Task: estimate the PBEsol on HSE06 geometries result for a Ge substitutional next to the Si self-interstitial in silicon-I (charge -1, spin 1/2, about Cs symmetry, nucleus: Si with 4 Si at 2.36 to 2.37 Å, 2.94 Å from the atom with the most spin, mean of 2 alike) (remark: probably depends on the cell's size; sensitive to the k-mesh).
Answer: site spin magnetisation (Voronoi-cell integration) 0.025 electrons

Q: What does hybrid DFT (HSE06) give for O incorporated on the C sublattice next to a Si-site vacancy in 4H-silicon carbide (4H polytype, charge 0, spin 1, on the hexagonal site of C and the quasi-cubic site of Si, about Cs symmetry, nucleus: Si with 4 C at 1.82 to 1.90 Å, 1.82 Å from the atom with the most spin, mean of 2 alike, the higher in isotropic coupling's size of 2 such)?
A: The site spin magnetisation (Voronoi-cell integration) is 0.002 electrons, the s-orbital spin population in the atom's PAW sphere is -0.003 electrons, the atomic p spin population ρp (PAW sphere) is -0.007 electrons and the d-orbital spin population in the atom's PAW sphere is 0.008 electrons.

Q: What does DD-PBE0 on HSE06 geometries give for a F interstitial next to a H interstitial in α-quartz silica [#154] (charge +1, spin 1/2, about C1 symmetry, nucleus: Si with 4 O at 1.60 to 1.63 Å, 3.06 Å from the atom with the most spin) (remark: HSE06, which gave the structure, may spread the hole too far)?
A: The site spin magnetisation (Voronoi-cell integration) is -0.001 electrons.

Q: What does PBEsol on HSE06 geometries give for Al on Hf's site next to a vacancy of O in monoclinic HfO2 [P21/c] (charge +2, spin 1/2, on the O site with 3 Hf at a mean 2.08 Å, about C1 symmetry, nucleus: Hf with 6 O at 2.02 to 2.18 Å, 2.13 Å from the atom with the most spin)?
A: The site spin magnetisation (Voronoi-cell integration) is -0.012 electrons.

Task: estimate the hybrid DFT (HSE06) result for C incorporated on the Si sublattice next to a N-site vacancy in beta-silicon nitride [#176] (charge 0, spin 1/2, on the N site with 3 Si at a mean 1.73 Å, about Cs symmetry, nucleus: Si with 4 N at 1.73 to 1.74 Å, 5.17 Å from the atom with the most spin, mean of 2 alike).
Answer: site spin magnetisation (Voronoi-cell integration) 0.002 electrons, s-orbital spin population in the atom's PAW sphere 0.001 electrons and atomic p spin population ρp (PAW sphere) 0.001 electrons